AsTeSe in C2/m | rev-vdW-DF2 | density ρ 5.56 g/cm^3 | E_hull (compound itself excluded from the hull) 48 meV per atom